Simulation summary

formula & system & theory & remark & result \\
\hline
subsurface H interstitial at the Al-terminated Al$_{3}$Ta(110) surface & 7 H* per cell, areal density 10.0 nm⁻², weakest-binding one moved to its minimum-energy site 2.15–5 Å under the surface, other H* staying adsorbed & r2SCAN+rVV10 on rescaled rev-vdW-DF2 geometries & the same calculation in rev-vdW-DF2 missed its lab check on pure metals & energy relative to adsorbed H 0.81 eV \\
gas-phase dissociative electron attachment e⁻ + Ru(allyl)Br(CO)3 → Ru(allyl)(CO)3 + Br⁻ & - & PBE0-D3(BJ)//ωB97X-D3(BJ) & not checked against measurements & thermochemical threshold at 0 K -0.31 eV \\
amorphous indium-gallium oxide (1:2 In:Ga) & O atom (neighbours Ga at 1.85 Å (which has 5 O), Ga at 1.93 Å (4 O), In at 2.09 Å (6 O); 3.81 Å from the defect) at interstitial H (charge -1; as H on metal; nearest metals In at 1.8 Å, Ga at 1.9 Å, Ga at 3.2 Å, In at 3.3 Å and Ga at 3.7 Å) & LAK on r2SCAN geometries & such values missed their lab check; a learned potential made the glass; usually not the lowest form at this charge & ¹⁷O quadrupolar coupling constant C_Q 5.64 MHz; quadrupolar asymmetry parameter η$_{Q}$ 0.37 \\
chlorine at the (11$\bar{2}$2)[1$\bar{1}$00] symmetric tilt grain boundary in hcp ruthenium & solute on the Ru site 1.7 Å away from the interface plane, boundary area of 0.95 nm² per solute atom & r2SCAN & this method missed its lab check & solute binding energy relative to a substitutional site in bulk Ru, negative if bound -0.15 eV \\